Calculated properties

Q: What does optB88-vdW//rev-vdW-DF2 give for CH4 adsorbed on Co/Si-terminated CoSi2(110) (remark: the same calculation in rev-vdW-DF2 missed its lab check on binding energies)?
A: The adsorption Gibbs free energy ΔG_ads(T, p) at T = 200 °C and p = 10 Pa, harmonic approximation is 0.61 eV, the adsorption Gibbs free energy ΔG_ads(T, p) at T = 300 °C and p = 10 Pa, harmonic approximation is 0.76 eV and the adsorption Gibbs free energy ΔG_ads(T, p) at T = 400 °C and p = 10 Pa, harmonic approximation is 0.91 eV.

Task: estimate the optB88-vdW//rev-vdW-DF2 result for TaCl3 adsorbed on the (110) facet of Al3Ta with Al as the terminating layer (remark: the same calculation in rev-vdW-DF2 missed its lab check on binding energies).
Answer: adsorption Gibbs free energy ΔG_ads(T, p) at T = 200 °C and p = 10 Pa, harmonic approximation -2.60 eV, adsorption Gibbs free energy ΔG_ads(T, p) at T = 300 °C and p = 10 Pa, harmonic approximation -2.34 eV and adsorption Gibbs free energy ΔG_ads(T, p) at T = 400 °C and p = 10 Pa, harmonic approximation -2.08 eV

Task: estimate the optB88-vdW//rev-vdW-DF2 result for Al(N(CH3)2)Br2 adsorbed on Al/Sc-terminated Al3Sc(111) (remark: the same calculation in rev-vdW-DF2 missed its lab check on binding energies).
Answer: adsorption Gibbs free energy ΔG_ads(T, p) at T = 200 °C and p = 10 Pa, harmonic approximation -0.70 eV, adsorption Gibbs free energy ΔG_ads(T, p) at T = 300 °C and p = 10 Pa, harmonic approximation -0.41 eV and adsorption Gibbs free energy ΔG_ads(T, p) at T = 400 °C and p = 10 Pa, harmonic approximation -0.12 eV

Q: What does r2SCAN+rVV10//rev-vdW-DF2 give for adsorbed BHCl2 on Mo(111) (remark: the same calculation in rev-vdW-DF2 missed its lab check on binding energies)?
A: The adsorption Gibbs free energy ΔG_ads(T, p) at T = 200 °C and p = 10 Pa, harmonic approximation is -1.54 eV, the adsorption Gibbs free energy ΔG_ads(T, p) at T = 300 °C and p = 10 Pa, harmonic approximation is -1.28 eV and the adsorption Gibbs free energy ΔG_ads(T, p) at T = 400 °C and p = 10 Pa, harmonic approximation is -1.03 eV.

Q: What does optB88-vdW//rev-vdW-DF2 give for H2O/ε-TaN(10-11) (N-terminated surface) (remark: the same calculation in rev-vdW-DF2 missed its lab check on binding energies)?
A: The adsorption Gibbs free energy ΔG_ads(T, p) at T = 200 °C and p = 10 Pa, harmonic approximation is -0.16 eV, the adsorption Gibbs free energy ΔG_ads(T, p) at T = 300 °C and p = 10 Pa, harmonic approximation is 0.07 eV and the adsorption Gibbs free energy ΔG_ads(T, p) at T = 400 °C and p = 10 Pa, harmonic approximation is 0.29 eV.

Q: What does RPBE//rev-vdW-DF2 give for the AlH2(CH2CHCH2) adsorbate on the Al/Co-terminated CoAl(110) facet (remark: the same calculation in rev-vdW-DF2 missed its lab check on binding energies; some starts fell apart, so it may be short-lived)?
A: The adsorption Gibbs free energy ΔG_ads(T, p) at T = 200 °C and p = 10 Pa, harmonic approximation is -1.54 eV, the adsorption Gibbs free energy ΔG_ads(T, p) at T = 300 °C and p = 10 Pa, harmonic approximation is -1.28 eV and the adsorption Gibbs free energy ΔG_ads(T, p) at T = 400 °C and p = 10 Pa, harmonic approximation is -1.04 eV.

Task: estimate the rev-vdW-DF2 result for SiCl3I(ads) on Si-terminated WSi2(112), tetragonal phase (remark: this method missed its lab check on binding energies).
Answer: adsorption Gibbs free energy ΔG_ads(T, p) at T = 200 °C and p = 10 Pa, harmonic approximation 0.76 eV, adsorption Gibbs free energy ΔG_ads(T, p) at T = 300 °C and p = 10 Pa, harmonic approximation 1.01 eV and adsorption Gibbs free energy ΔG_ads(T, p) at T = 400 °C and p = 10 Pa, harmonic approximation 1.26 eV

Task: estimate the rev-vdW-DF2 result for the IrCl(CO)3 adsorbate on the Al/Ir-terminated IrAl(110) facet (remark: this method missed its lab check on binding energies; some starts fell apart, so it may be short-lived).
Answer: adsorption Gibbs free energy ΔG_ads(T, p) at T = 200 °C and p = 10 Pa, harmonic approximation -1.58 eV, adsorption Gibbs free energy ΔG_ads(T, p) at T = 300 °C and p = 10 Pa, harmonic approximation -1.27 eV and adsorption Gibbs free energy ΔG_ads(T, p) at T = 400 °C and p = 10 Pa, harmonic approximation -0.97 eV

Q: What does rev-vdW-DF2 give for SiCl3I* on TiSi2(131) (C54 phase, Si/Ti termination, cell with a < b < c) (remark: this method missed its lab check on binding energies; an adsorbate has partly split; some starts fell apart, so it may be short-lived)?
A: The adsorption Gibbs free energy ΔG_ads(T, p) at T = 200 °C and p = 10 Pa, harmonic approximation is -1.06 eV, the adsorption Gibbs free energy ΔG_ads(T, p) at T = 300 °C and p = 10 Pa, harmonic approximation is -0.81 eV and the adsorption Gibbs free energy ΔG_ads(T, p) at T = 400 °C and p = 10 Pa, harmonic approximation is -0.57 eV.

Task: estimate the RPBE//rev-vdW-DF2 result for C2H4 adsorbed on Si-terminated ZrSi2(021) (axes c < a < b) (remark: the same calculation in rev-vdW-DF2 missed its lab check on binding energies).
Answer: adsorption Gibbs free energy ΔG_ads(T, p) at T = 200 °C and p = 10 Pa, harmonic approximation 0.71 eV, adsorption Gibbs free energy ΔG_ads(T, p) at T = 300 °C and p = 10 Pa, harmonic approximation 0.97 eV and adsorption Gibbs free energy ΔG_ads(T, p) at T = 400 °C and p = 10 Pa, harmonic approximation 1.22 eV

Q: What does RPBE//rev-vdW-DF2 give for the CO adsorbate on the Ni/Si-terminated NiSi(111) facet (remark: the same calculation in rev-vdW-DF2 missed its lab check on binding energies)?
A: The adsorption Gibbs free energy ΔG_ads(T, p) at T = 200 °C and p = 10 Pa, harmonic approximation is 0.49 eV, the adsorption Gibbs free energy ΔG_ads(T, p) at T = 300 °C and p = 10 Pa, harmonic approximation is 0.72 eV and the adsorption Gibbs free energy ΔG_ads(T, p) at T = 400 °C and p = 10 Pa, harmonic approximation is 0.95 eV.

Q: What does optB88-vdW//rev-vdW-DF2 give for the Al(CH2CHCH2)Cl2 adsorbate on the Al/Ni-terminated NiAl(110) facet (remark: the same calculation in rev-vdW-DF2 missed its lab check on binding energies)?
A: The adsorption Gibbs free energy ΔG_ads(T, p) at T = 200 °C and p = 10 Pa, harmonic approximation is -0.50 eV, the adsorption Gibbs free energy ΔG_ads(T, p) at T = 300 °C and p = 10 Pa, harmonic approximation is -0.21 eV and the adsorption Gibbs free energy ΔG_ads(T, p) at T = 400 °C and p = 10 Pa, harmonic approximation is 0.08 eV.

Q: What does optB88-vdW//rev-vdW-DF2 give for SiH3I adsorbed on Si-terminated PtSi(011) (axes b < a < c) (remark: the same calculation in rev-vdW-DF2 missed its lab check on binding energies)?
A: The adsorption Gibbs free energy ΔG_ads(T, p) at T = 200 °C and p = 10 Pa, harmonic approximation is 0.62 eV, the adsorption Gibbs free energy ΔG_ads(T, p) at T = 300 °C and p = 10 Pa, harmonic approximation is 0.85 eV and the adsorption Gibbs free energy ΔG_ads(T, p) at T = 400 °C and p = 10 Pa, harmonic approximation is 1.07 eV.

Q: What does r2SCAN+rVV10//rev-vdW-DF2 give for Al(CH3CH(CH2)CH3)2(N(CH3)2) adsorbed on Al-terminated γ-TiAl(110) (remark: the same calculation in rev-vdW-DF2 missed its lab check on binding energies; the slab's lower magnetic state isn't used)?
A: The adsorption Gibbs free energy ΔG_ads(T, p) at T = 200 °C and p = 10 Pa, harmonic approximation is -0.41 eV, the adsorption Gibbs free energy ΔG_ads(T, p) at T = 300 °C and p = 10 Pa, harmonic approximation is -0.09 eV and the adsorption Gibbs free energy ΔG_ads(T, p) at T = 400 °C and p = 10 Pa, harmonic approximation is 0.22 eV.

Q: What does r2SCAN+rVV10//rev-vdW-DF2 give for adsorbed SiCl2(CH3)2 on W(110) (remark: the same calculation in rev-vdW-DF2 missed its lab check on binding energies)?
A: The adsorption Gibbs free energy ΔG_ads(T, p) at T = 200 °C and p = 10 Pa, harmonic approximation is 0.39 eV, the adsorption Gibbs free energy ΔG_ads(T, p) at T = 300 °C and p = 10 Pa, harmonic approximation is 0.63 eV and the adsorption Gibbs free energy ΔG_ads(T, p) at T = 400 °C and p = 10 Pa, harmonic approximation is 0.87 eV.

Task: estimate the rev-vdW-DF2 result for SiCl3N(C(CH3)(NCH3))(CH3) adsorbed on Si-terminated MnP-type RhSi(011) (axes b < a < c) (remark: this method missed its lab check on binding energies; a lower, chelated state may have been missed).
Answer: adsorption Gibbs free energy ΔG_ads(T, p) at T = 200 °C and p = 10 Pa, harmonic approximation 0.27 eV, adsorption Gibbs free energy ΔG_ads(T, p) at T = 300 °C and p = 10 Pa, harmonic approximation 0.58 eV and adsorption Gibbs free energy ΔG_ads(T, p) at T = 400 °C and p = 10 Pa, harmonic approximation 0.89 eV

Task: estimate the rev-vdW-DF2 result for TiF3 adsorbed on N/Ti-terminated TiN(100) (remark: this method missed its lab check on binding energies).
Answer: adsorption Gibbs free energy ΔG_ads(T, p) at T = 200 °C and p = 10 Pa, harmonic approximation -1.27 eV, adsorption Gibbs free energy ΔG_ads(T, p) at T = 300 °C and p = 10 Pa, harmonic approximation -0.99 eV and adsorption Gibbs free energy ΔG_ads(T, p) at T = 400 °C and p = 10 Pa, harmonic approximation -0.72 eV

Task: estimate the r2SCAN+rVV10//rev-vdW-DF2 result for cyclo-[CH(SiI3)CHCHCHCH] on Si-terminated NbSi2(10-12) (remark: the same calculation in rev-vdW-DF2 missed its lab check on binding energies).
Answer: adsorption Gibbs free energy ΔG_ads(T, p) at T = 200 °C and p = 10 Pa, harmonic approximation -0.12 eV, adsorption Gibbs free energy ΔG_ads(T, p) at T = 300 °C and p = 10 Pa, harmonic approximation 0.21 eV and adsorption Gibbs free energy ΔG_ads(T, p) at T = 400 °C and p = 10 Pa, harmonic approximation 0.54 eV

Task: estimate the r2SCAN+rVV10//rev-vdW-DF2 result for CH3F adsorbed on tetragonal MoSi2(110) with mixed Mo/Si termination (remark: the same calculation in rev-vdW-DF2 missed its lab check on binding energies).
Answer: adsorption Gibbs free energy ΔG_ads(T, p) at T = 200 °C and p = 10 Pa, harmonic approximation 0.56 eV, adsorption Gibbs free energy ΔG_ads(T, p) at T = 300 °C and p = 10 Pa, harmonic approximation 0.76 eV and adsorption Gibbs free energy ΔG_ads(T, p) at T = 400 °C and p = 10 Pa, harmonic approximation 0.97 eV

Task: estimate the r2SCAN+rVV10//rev-vdW-DF2 result for AlH2I adsorbed on the (110) facet of Al3Ti with Al as the terminating layer (remark: the same calculation in rev-vdW-DF2 missed its lab check on binding energies).
Answer: adsorption Gibbs free energy ΔG_ads(T, p) at T = 200 °C and p = 10 Pa, harmonic approximation -0.94 eV, adsorption Gibbs free energy ΔG_ads(T, p) at T = 300 °C and p = 10 Pa, harmonic approximation -0.67 eV and adsorption Gibbs free energy ΔG_ads(T, p) at T = 400 °C and p = 10 Pa, harmonic approximation -0.40 eV

Task: estimate the rev-vdW-DF2 result for Al(C2H5)2(acac) adsorbed on Al-terminated RuAl(100) (acac: acetylacetonate) (remark: this method missed its lab check on binding energies).
Answer: adsorption Gibbs free energy ΔG_ads(T, p) at T = 200 °C and p = 10 Pa, harmonic approximation -1.11 eV, adsorption Gibbs free energy ΔG_ads(T, p) at T = 300 °C and p = 10 Pa, harmonic approximation -0.76 eV and adsorption Gibbs free energy ΔG_ads(T, p) at T = 400 °C and p = 10 Pa, harmonic approximation -0.42 eV

Q: What does r2SCAN+rVV10//rev-vdW-DF2 give for CH2CO adsorbed on Si-terminated IrSi(011) (axes b < a < c) (remark: the same calculation in rev-vdW-DF2 missed its lab check on binding energies)?
A: The adsorption Gibbs free energy ΔG_ads(T, p) at T = 200 °C and p = 10 Pa, harmonic approximation is -1.02 eV, the adsorption Gibbs free energy ΔG_ads(T, p) at T = 300 °C and p = 10 Pa, harmonic approximation is -0.74 eV and the adsorption Gibbs free energy ΔG_ads(T, p) at T = 400 °C and p = 10 Pa, harmonic approximation is -0.45 eV.

Task: estimate the rev-vdW-DF2 result for the SiH3F adsorbate on the Co/Si-terminated CoSi(100) facet (remark: this method missed its lab check on binding energies; some starts fell apart, so it may be short-lived).
Answer: adsorption Gibbs free energy ΔG_ads(T, p) at T = 200 °C and p = 10 Pa, harmonic approximation -0.01 eV, adsorption Gibbs free energy ΔG_ads(T, p) at T = 300 °C and p = 10 Pa, harmonic approximation 0.23 eV and adsorption Gibbs free energy ΔG_ads(T, p) at T = 400 °C and p = 10 Pa, harmonic approximation 0.46 eV

Task: estimate the r2SCAN+rVV10//rev-vdW-DF2 result for adsorbed NO on Ir(111) (remark: the same calculation in rev-vdW-DF2 missed its lab check on binding energies).
Answer: adsorption Gibbs free energy ΔG_ads(T, p) at T = 200 °C and p = 10 Pa, harmonic approximation -1.01 eV, adsorption Gibbs free energy ΔG_ads(T, p) at T = 300 °C and p = 10 Pa, harmonic approximation -0.76 eV and adsorption Gibbs free energy ΔG_ads(T, p) at T = 400 °C and p = 10 Pa, harmonic approximation -0.51 eV

Q: What does rev-vdW-DF2 give for CH3NCH2 adsorbed on Ni-terminated δ-Ni2Si(100) (axes b < a < c) (remark: this method missed its lab check on binding energies)?
A: The adsorption Gibbs free energy ΔG_ads(T, p) at T = 200 °C and p = 10 Pa, harmonic approximation is -0.24 eV, the adsorption Gibbs free energy ΔG_ads(T, p) at T = 300 °C and p = 10 Pa, harmonic approximation is 0.00 eV and the adsorption Gibbs free energy ΔG_ads(T, p) at T = 400 °C and p = 10 Pa, harmonic approximation is 0.25 eV.

Q: What does RPBE//rev-vdW-DF2 give for MoOI3 adsorbed on the (110) facet of Mo3Si with Si as the terminating layer (remark: the same calculation in rev-vdW-DF2 missed its lab check on binding energies)?
A: The adsorption Gibbs free energy ΔG_ads(T, p) at T = 200 °C and p = 10 Pa, harmonic approximation is -0.36 eV, the adsorption Gibbs free energy ΔG_ads(T, p) at T = 300 °C and p = 10 Pa, harmonic approximation is -0.04 eV and the adsorption Gibbs free energy ΔG_ads(T, p) at T = 400 °C and p = 10 Pa, harmonic approximation is 0.27 eV.

Q: What does optB88-vdW//rev-vdW-DF2 give for CO on CsCl-type RuSi(110) terminated by both Ru and Si (remark: the same calculation in rev-vdW-DF2 missed its lab check on binding energies)?
A: The adsorption Gibbs free energy ΔG_ads(T, p) at T = 200 °C and p = 10 Pa, harmonic approximation is -0.56 eV, the adsorption Gibbs free energy ΔG_ads(T, p) at T = 300 °C and p = 10 Pa, harmonic approximation is -0.33 eV and the adsorption Gibbs free energy ΔG_ads(T, p) at T = 400 °C and p = 10 Pa, harmonic approximation is -0.10 eV.

Task: estimate the optB88-vdW//rev-vdW-DF2 result for adsorbed ZnCl2 on Ni(111) (remark: the same calculation in rev-vdW-DF2 missed its lab check on binding energies; some starts fell apart, so it may be short-lived).
Answer: adsorption Gibbs free energy ΔG_ads(T, p) at T = 200 °C and p = 10 Pa, harmonic approximation -0.61 eV, adsorption Gibbs free energy ΔG_ads(T, p) at T = 300 °C and p = 10 Pa, harmonic approximation -0.38 eV and adsorption Gibbs free energy ΔG_ads(T, p) at T = 400 °C and p = 10 Pa, harmonic approximation -0.16 eV

Q: What does optB88-vdW//rev-vdW-DF2 give for adsorbed Al(CH3)Cl2 on Rh(211) (remark: the same calculation in rev-vdW-DF2 missed its lab check on binding energies; some starts fell apart, so it may be short-lived)?
A: The adsorption Gibbs free energy ΔG_ads(T, p) at T = 200 °C and p = 10 Pa, harmonic approximation is -1.32 eV, the adsorption Gibbs free energy ΔG_ads(T, p) at T = 300 °C and p = 10 Pa, harmonic approximation is -1.05 eV and the adsorption Gibbs free energy ΔG_ads(T, p) at T = 400 °C and p = 10 Pa, harmonic approximation is -0.78 eV.

Task: estimate the r2SCAN+rVV10//rev-vdW-DF2 result for cyclo-[C(CH2CH3)(SiI3)CHCHCHCH] on Si-terminated NiSi2(111) (remark: the same calculation in rev-vdW-DF2 missed its lab check on binding energies).
Answer: adsorption Gibbs free energy ΔG_ads(T, p) at T = 200 °C and p = 10 Pa, harmonic approximation 0.38 eV, adsorption Gibbs free energy ΔG_ads(T, p) at T = 300 °C and p = 10 Pa, harmonic approximation 0.71 eV and adsorption Gibbs free energy ΔG_ads(T, p) at T = 400 °C and p = 10 Pa, harmonic approximation 1.03 eV

Task: estimate the r2SCAN+rVV10//rev-vdW-DF2 result for adsorbed SiCl4 on Cu(111) (remark: the same calculation in rev-vdW-DF2 missed its lab check on binding energies).
Answer: adsorption Gibbs free energy ΔG_ads(T, p) at T = 200 °C and p = 10 Pa, harmonic approximation 0.65 eV, adsorption Gibbs free energy ΔG_ads(T, p) at T = 300 °C and p = 10 Pa, harmonic approximation 0.88 eV and adsorption Gibbs free energy ΔG_ads(T, p) at T = 400 °C and p = 10 Pa, harmonic approximation 1.11 eV

Task: estimate the rev-vdW-DF2 result for the BH2OC(CH3)(CHC(CH3)(O)) surface species on Ru(10-11) (remark: this method missed its lab check on binding energies; some starts fell apart, so it may be short-lived).
Answer: adsorption Gibbs free energy ΔG_ads(T, p) at T = 200 °C and p = 10 Pa, harmonic approximation -1.59 eV, adsorption Gibbs free energy ΔG_ads(T, p) at T = 300 °C and p = 10 Pa, harmonic approximation -1.29 eV and adsorption Gibbs free energy ΔG_ads(T, p) at T = 400 °C and p = 10 Pa, harmonic approximation -0.99 eV